| crystal | space group | case | expt. | theory | result |
|---|---|---|---|---|---|
| CsHgSb | #160 | - | - | PET-OMat-S (machine-learned potential) | lowest optical phonon at the zone centre (negative if imaginary) 35.53 cm⁻¹ |
| Ni5AuSn2 | #38 | - | - | MACE-MPA-0 (machine-learned potential) | lowest optical phonon at the zone centre (negative if imaginary) 58.65 cm⁻¹ |
| MgHgSn2As4 | #82 | - | - | HSEsol | mean electron effective mass 0.03 electron masses |
| SrEuAu2P2 | #44 | at the lattice parameters of SrCaAu2P2 | - | DFT (r2SCAN) | density of states within about 0.4 eV of the Fermi level 1.044 states/eV per atom; spin polarisation near the Fermi level 91.24 %; largest spin moment on one atom 6.517 μB |
| ordered Hg0.25Zn0.75Te | #156 | - | - | DFT (PBEsol) | elastic constant C13 28.05 GPa; elastic constant C33 93.94 GPa; elastic constant C44 16.77 GPa; Poisson's ratio (Hill average) 0.313; longitudinal speed of sound in a polycrystal 3.405 km/s; transverse speed of sound in a polycrystal 1.778 km/s |
| half-Heusler LiZnN | - | +0.5% [111] uniaxial strain | unstrained LiZnN (antifluorite type, F-43m): density = 4.61 g/cm³; unstrained LiZnN (fluorite type, F-43m): a = 4.877 Å | DFT (PBEsol) | lattice constant a 4.863 Å; density 4.985 g/cm³; mean distance to the nearest neighbour 2.103 Å; shortest distance from Zn to its first shell of neighbours 2.103 Å; longest distance from Zn to its first shell of neighbours 2.113 Å; mean transverse strain -0.123 % |
| Ta5Rh | #65 | - | - | hybrid DFT (HSE06) | calculated band gap 0.0 eV |
| NaAgS | #67 | - | - | hybrid DFT (HSE06) | calculated band gap 3.1 eV |
| Cd3HgBe2Te6 | #156 | - | - | r²SCAN+rVV10 | mean electron effective mass 0.11 electron masses |
| D019 Mn3Ge | - | -2.25% [0001] uniaxial strain | unstrained Mn3Ge (D0_22, I4/mmm): saturation moment per atom = 0.23 μB (298 K, composition Mn3.4Ge) | DFT (PBEsol) | net magnetic moment 1.1 μB per atom |
| MnSn | #198 | at the lattice parameters of MnGe | - | PET-OMat-S (machine-learned potential) | lowest optical phonon at the zone centre (negative if imaginary) 135.1 cm⁻¹ |
| NaLiO2 | P-6m2 | - | - | HISS | elastic constant C44 -16.96 GPa |